When anti-bixbyite Mg3P2 is calculated with r2SCAN+rVV10, the enthalpy of formation is -0.81 eV per atom. Experimentally, it has a formation enthalpy of -466 kJ/mol, or -0.966 eV/atom (cubic).

When the (110) surface of Ba3VO6 [Cmc21] (atoms: as cut, against: InP) is calculated with r2SCAN (remark: from the mean of two faces 0.3 eV apart), the depth of the valence band maximum below the vacuum level in semilocal DFT is 4.42 eV, the electron affinity χ from a semilocal functional is 3.83 eV, the conduction band offset relative to InP (semilocal DFT) is 0.51 eV, the hole injection barrier from InP without a hybrid functional is -0.95 eV and the barrier height min(Φe, Φh) from InP at the semi-local DFT level is -0.95 eV.

We ran an optimally tuned hybrid with spin-orbit coupling on WO3 [P2_1/c, #14] and found that its calculated band gap is 3.41 eV. Measurements on WO3 (phase not stated) find a band gap of 2.8 eV (orthorhombic).

When Ca7CuPt24O48 [Cmmm] is calculated with r2SCAN, the enthalpy of formation is -1.17 eV per atom.